Simulation summary

compound & symmetry & functional & remark & result \\
\hline
SnAl$_2$Te & I-42d & r²SCAN+rVV10 & - & elastic constant (C11) 71.6 GPa; elastic constant (C12) 37.7 GPa; elastic constant (C13) 35.8 GPa; elastic constant (C33) 73.1 GPa; elastic constant (C44) 33.1 GPa; elastic constant (C66) 35.2 GPa \\
gamma-MnO2 & C2/m & r²SCAN+U & - & elastic constant (C44) 104 GPa; elastic constant (C55) 66.3 GPa; elastic constant (C66) 152 GPa; elastic constant (C15) -53.4 GPa; elastic constant (C25) 0.4 GPa; elastic constant (C35) 19.0 GPa \\
LaSbS & P4/nmm & r²SCAN+rVV10 & - & elastic constant (C11) 145 GPa; elastic constant (C12) 61.0 GPa; elastic constant (C13) 28.3 GPa; elastic constant (C33) 141 GPa; elastic constant (C44) 31.0 GPa; elastic constant (C66) 72.9 GPa \\
Pt$_2$Ir$_2$Co$_3$ & C2/m & r2SCAN & - & elastic constant (C11) 399 GPa; elastic constant (C12) 202 GPa; elastic constant (C13) 145 GPa; elastic constant (C22) 317 GPa; elastic constant (C23) 215 GPa; elastic constant (C33) 423 GPa \\
ordered MnNiGe$_{0.25}$Si$_{0.75}$ & Pm & r2SCAN & - & elastic constant (C44) 103 GPa; elastic constant (C55) 83.3 GPa; elastic constant (C66) 110 GPa; elastic constant (C15) 0.9 GPa; elastic constant (C25) 0.8 GPa; elastic constant (C35) -1.4 GPa \\
TaSc$_2$N$_3$ & Pnma & r2SCAN & - & elastic constant (C44) 168 GPa; elastic constant (C55) 216 GPa; elastic constant (C66) 167 GPa \\
NiZrAs & P-6m2 & r2SCAN & - & elastic constant (C11) 308 GPa; elastic constant (C12) 153 GPa; elastic constant (C13) 94.8 GPa; elastic constant (C33) 208 GPa; elastic constant (C44) 88.1 GPa \\
ordered MnFeCoGa$_{0.5}$Al$_{0.5}$ & P-4m2 & r2SCAN & - & elastic constant (C11) 288 GPa; elastic constant (C12) 12.4 GPa; elastic constant (C13) 88.7 GPa; elastic constant (C33) 212 GPa; elastic constant (C44) 139 GPa; elastic constant (C66) 62.5 GPa \\
SbSiTe3 & R-3 & r²SCAN+rVV10 & - & elastic constant (C11) 66.3 GPa; elastic constant (C12) 21.4 GPa; elastic constant (C13) 11.9 GPa; elastic constant (C33) 26.4 GPa; elastic constant (C44) 10.2 GPa; elastic constant (C14) -0.1 GPa \\
tetragonal intermetallic Er2CoGa8 & P4/mmm & r2SCAN & - & elastic constant (C11) 171 GPa; elastic constant (C12) 45.2 GPa; elastic constant (C13) 49.3 GPa; elastic constant (C33) 168 GPa; elastic constant (C44) 48.9 GPa; elastic constant (C66) 48.0 GPa \\
Ba6Sr3Mg & P21/m & r2SCAN & - & elastic constant (C11) 19.7 GPa; elastic constant (C12) 3.0 GPa; elastic constant (C13) 9.0 GPa; elastic constant (C22) 21.7 GPa; elastic constant (C23) 3.1 GPa; elastic constant (C33) 20.1 GPa \\
CaLaPd4Sn2 & P-6m2 & r2SCAN & - & elastic constant (C11) 153 GPa; elastic constant (C12) 75.0 GPa; elastic constant (C13) 46.4 GPa; elastic constant (C33) 84.9 GPa; elastic constant (C44) 29.0 GPa \\
CrCo$_5$O$_{12}$ & P-1 & r²SCAN+U+rVV10 & - & elastic constant (C44) 12.5 GPa; elastic constant (C55) 11.4 GPa; elastic constant (C66) 110 GPa; elastic constant (C14) -0.9 GPa; elastic constant (C15) -5.4 GPa; elastic constant (C16) -15.8 GPa \\
Bi$_4$In$_2$YBa$_2$ & C2/m & r²SCAN+rVV10 & - & elastic constant (C44) 25.1 GPa; elastic constant (C55) 15.2 GPa; elastic constant (C66) 18.5 GPa; elastic constant (C15) 5.0 GPa; elastic constant (C25) -0.7 GPa; elastic constant (C35) 3.3 GPa \\
PdNiSr$_2$As$_4$ & Amm2 & r2SCAN & - & elastic constant (C44) 42.3 GPa; elastic constant (C55) 26.5 GPa; elastic constant (C66) 23.1 GPa \\
ZnPd$_4$V & P4/mmm & r2SCAN & - & elastic constant (C11) 250 GPa; elastic constant (C12) 88.8 GPa; elastic constant (C13) 156 GPa; elastic constant (C33) 209 GPa; elastic constant (C44) 89.7 GPa; elastic constant (C66) 41.6 GPa \\
Y$_3$Te$_2$Se$_2$ & C2/m & r²SCAN+rVV10 & - & elastic constant (C44) 21.9 GPa; elastic constant (C55) 38.6 GPa; elastic constant (C66) 35.5 GPa; elastic constant (C15) -6.8 GPa; elastic constant (C25) -9.6 GPa; elastic constant (C35) 21.8 GPa \\
La$_4$Sb$_2$PSe & P2/m & r²SCAN+rVV10 & - & elastic constant (C46) 19.9 GPa \\
ScPrGe & I4/mmm & r2SCAN & - & elastic constant (C11) 123 GPa; elastic constant (C12) 46.3 GPa; elastic constant (C13) 35.7 GPa; elastic constant (C33) 145 GPa; elastic constant (C44) 41.2 GPa; elastic constant (C66) 67.6 GPa \\
Rh$_3$Co$_3$V$_2$ & Pmmm & r2SCAN & - & elastic constant (C11) 303 GPa; elastic constant (C12) 195 GPa; elastic constant (C13) 171 GPa; elastic constant (C22) 295 GPa; elastic constant (C23) 166 GPa; elastic constant (C33) 274 GPa \\
PtNi$_2$Ti & Cmcm & r2SCAN & - & elastic constant (C44) 72.6 GPa; elastic constant (C55) 66.6 GPa; elastic constant (C66) 113 GPa \\
K$_2$MnSO$_4$F$_3$ & Pbcn & r²SCAN+U & elastically unstable & elastic constant (C11) 56.2 GPa; elastic constant (C12) 28.6 GPa; elastic constant (C13) 17.5 GPa; elastic constant (C22) 56.7 GPa; elastic constant (C23) 21.7 GPa; elastic constant (C33) 61.4 GPa \\
RuSi (ruthenium monosilicide) & Immm & r2SCAN & - & elastic constant (C11) 348 GPa; elastic constant (C12) 117 GPa; elastic constant (C13) 136 GPa; elastic constant (C22) 461 GPa; elastic constant (C23) 179 GPa; elastic constant (C33) 603 GPa \\
LiGaSiO4 & R3 & r2SCAN & - & elastic constant (C15) 0.6 GPa \\